Computed values

GLLB-SC gives cubic double perovskite Sr2AlSbO6 an orientationally averaged effective hole mass (harmonic average) of 1.182 m₀.

DFT (PBEsol) gives LiAgCl2 (R-3m, #166) (remark: doubtful) an orientationally averaged effective hole mass (harmonic average) of 1.998 m₀.

DFT (r2SCAN) predicts that Zr3TiO6S2 (Pm, #6) (remark: doubtful) has an orientationally averaged effective hole mass (harmonic average) of 0.912 m₀.

DFT (PBE) predicts that Pb4Zn2SeTe5 (Pm) (-1.6% biaxial strain in the (010) plane) (remark: doubtful) has an orientationally averaged effective hole mass (harmonic average) of 0.310 m₀.

vdW-DF-cx gives BaSrTi2O6 (Pm) (+1.6% biaxial strain in the (100) plane) an orientationally averaged effective hole mass (harmonic average) of 1.201 m₀.

mBJ predicts that wolframite-type magnesium tungsten oxide (P2/c, #13) (remark: doubtful) has an orientationally averaged effective hole mass (harmonic average) of 3.032 m₀.

DFT (PBE) predicts that a 2D slab of HfSSe has an orientationally averaged effective hole mass (harmonic average) of 0.217 m₀.

DFT (PBEsol) gives Zn3SSeTe (P3m1, #156) an orientationally averaged effective hole mass (harmonic average) of 0.208 m₀, an isotropic shear modulus μ (Hill approximation) of 27.88 GPa, a Young's modulus (Voigt–Reuss–Hill average) of 72.71 GPa, an elastic modulus C11 of 104.3 GPa and an elastic modulus C12 of 41.07 GPa.